First-principles data

Formula & Symmetry & System & experiment & Theory & Remark & Result \\
\hline
antifluorite Rb2O & Fm-3m & (110) surface, 19.0 Å film & - & r2SCAN & - & conduction band minimum below the vacuum level 0.96 eV \\
rhombohedral AlFeMnMoV & R3m & Ga replacing Al, 1 out of 7 & - & optB88-vdW & doubtful: it includes the strain energy of another functional's geometry & substitution energy E$_{sub}$ 0.46 eV \\
BaCoGa4 & Pmma & Cu substituting for Co, 1 in 4 & - & HSE06 & - & substitution energy E$_{sub}$ -0.26 eV \\
scheelite-type LuO$_{4}$V & - & Sn replacing vanadium, 1 out of 4 & undoped LuO4V (I41/amd): band gap 3.8 eV (single crystal) & HSEsol & - & calculated largest E$_{g}$ near the Fermi energy 3.432 eV; calculated energy gap between occupied and unoccupied states 0.055 eV; net spin magnetic moment per cell 1 μ_B; highest spin moment of any atom 0.246 μ_B \\
orthorhombic Br$_{2}$O$_{4}$PbSn$_{2}$Te & Amm2 & - & - & PBEsol & - & ε$_{s}$ 47.4 \\
monoclinic MgPbSe$_{6}$Sn$_{4}$ & P2/m & neutral O interstitial, 24 atoms per supercell & - & vdW-DF2 & - & calculated energy gap between occupied and unoccupied states 0.052 eV \\
Ca2ScSbO6 & Fm-3m & - & - & PBEsol & - & calculated band gap 3.81 eV \\
monoclinic ordered In$_{0.2}$Al$_{0.2}$Ga$_{0.6}$P$_{0.6}$As$_{0.4}$ & Cm & - & - & PBEsol & - & m$_{e}$* 0.09 m0 \\
hexagonal AsAuC$_{2}$Zr$_{4}$ & P$\bar{6}$m2 & Mo replacing Zr (site 2 of 2), 1 out of 16 & - & PBEsol & - & substitution energy E$_{sub}$ 1.35 eV \\
BeTlBr3 & C2/m & (001) surface, 10.8 Å film & - & HISS+SOC & - & conduction band minimum below the vacuum level 2.98 eV \\
FrLuS2 & R-3m & - & - & HSE06 & - & elastic constant C$_{44}$ 24.94 GPa; VRH Poisson's ratio 0.242; v$_{L}$ (polycrystal) 3.523 km s⁻¹; polycrystalline transverse sound velocity 2.056 km s⁻¹; θ$_{D}$ from the mean sound velocity 221.6 K \\
delta′-NNb & P6$_{3}$/mmc & Sn replacing Nb, 1 out of 18 & - & r2SCAN & - & N(E) within ~0.4 eV of E$_{F}$ 0.232 states/eV per atom \\
orthorhombic PtRh$_{2}$Y$_{5}$ & Fmmm & neutral Y self-interstitial, 32 atoms per supercell & - & r2SCAN & - & N(E) within ~0.4 eV of E$_{F}$ 0.756 states/eV per atom \\
tetragonal ordered In$_{0.5}$Ga$_{0.5}$Sn & P4/mmm & Tl replacing In, 1 out of 8 & - & r²SCAN+D3(BJ) & doubtful: the cells may differ in a second way, such as a distortion that only some of them made, so their differences needn't come from the stated change & N(E) within ~0.4 eV of E$_{F}$ 0.446 states/eV per atom \\
(1 1 0) orthorhombic AsAuTe surface & Pnma & 8.5 Å thick layer & - & PBEsol & - & mean nearest-neighbour (NN) spacing 2.521 Å; separation of the film's two opposite outermost atomic planes 6.905 Å; minimum distance between any two atoms 2.403 Å \\
trigonal AgAlZr & P31m & neutral Zr-on-Al antisite defect, 27-site supercell, all Δμ = 0 relative to the elemental phases & - & MACE-MPA-0 (machine-learned potential) & - & formation energy E$_{f}$ 1.46 eV \\
(1 1 0) tetragonal Pt$_{4}$V surface & I4/m & 13.0 Å thick layer & - & HSE06 & doubtful: it includes the strain energy of another functional's geometry & surface energy γ 2.32 J/m2 \\
trigonal AgAlS$_{2}$ & P3m1 & Ru replacing Ag, 1 out of 9 & - & r2SCAN & - & calculated energy gap between occupied and unoccupied states 0.637 eV \\
trigonal HfPt$_{4}$Se$_{10}$ & P$\bar{3}$m1 & neutral Pt self-interstitial, 45-site supercell, all Δμ = 0 relative to the elemental phases & - & HSE06+D3(BJ) & doubtful: it includes the strain energy of another functional's geometry & formation energy E$_{f}$ 0.58 eV \\
monoclinic ordered Cs$_{2}$PdTe$_{0.5}$Se$_{1.5}$ & Pm & - & - & PBEsol & - & polycrystalline transverse sound velocity 1.368 km s⁻¹; θ$_{D}$ from the mean sound velocity 142.7 K \\
rock-salt CaO & Fm-3m & H substituting for O, 1 in 27 & undoped CaO (rocksalt, Fm-3m): band gap 6.9 eV & HSE06 & - & calculated largest E$_{g}$ near the Fermi energy 5.314 eV; calculated energy gap between occupied and unoccupied states 0.000 eV \\
orthorhombic BaGa$_{2}$Pd$_{5}$ & Immm & Cd replacing Pd (9-fold site), 1 out of 20 & - & PBEsol & - & N(E) within ~0.4 eV of E$_{F}$ 0.366 states/eV per atom \\
ZrRhAs & P-62m & (10-10) surface, 22.9 Å film & - & HSEsol & - & calculated band gap 0.00 eV \\
monoclinic AgCsKSb & P2$_{1}$/m & Ge replacing Sb, 1 out of 8 & - & PBEsol & - & substitution energy E$_{sub}$ 1.65 eV \\
monoclinic SnY$_{6}$Zn$_{5}$ & C2/m & In replacing Zn (site 2 of 3), 1 out of 10 & - & PBEsol & - & N(E) within ~0.4 eV of E$_{F}$ 0.735 states/eV per atom \\
monoclinic O$_{7}$PbTi$_{3}$ & P2$_{1}$/m & - & - & r2SCAN & - & unit-cell parameter a 6.609 Å; cell parameter along the b axis 3.805 Å; lattice parameter c 10.76 Å \\
LaBi2Sb2 & Cmcm & (001) surface, 9.5 Å film & - & PBEsol & doubtful & N(E) within ~0.2 eV of E$_{F}$ 0.357 states/eV per atom \\
rhombohedral CuLaO$_{3}$ & R$\bar{3}$c & Hf replacing La, 1 out of 8 & - & r2SCAN & - & unit-cell parameter a 5.446 Å; lattice parameter c 13.38 Å; average bond length at the dopant site (9 nearest neighbors) 2.379 Å; volumetric strain based on volume per atom 0.040 % \\
TaNb2SiC4 & P3m1 & neutral C interstitial, 32-atom cell, from the pure elements & - & r2SCAN & - & formation energy E$_{f}$ 1.88 eV \\
trigonal Hf$_{3}$PdSb$_{2}$Zr$_{3}$ & P31m & neutral Pd-on-Zr antisite defect, 27 atoms per supercell & - & r2SCAN & - & average nearest-neighbor outward relaxation at the defect site -0.015 Å; maximum atomic displacement in the host lattice 0.101 Å \\
(1 1 0) tetragonal AgGa$_{5}$Mg$_{4}$ surface & P4/mmm & 6.3 Å thick layer & - & r2SCAN & - & mean nearest-neighbour (NN) spacing 2.867 Å; separation of the film's two opposite outermost atomic planes 4.521 Å; minimum distance between any two atoms 2.771 Å \\
monoclinic CuLa$_{2}$Sn$_{4}$ & Pm & - & - & PBEsol & doubtful: a label or description may not fit the structure that was computed & lattice parameter c 9.319 Å \\